Formula  Space group  Theory  Volume per atom [A^3/atom]
Ba$_2$Ca$_3$Co$_9$  #160  GGA-PBE  18.9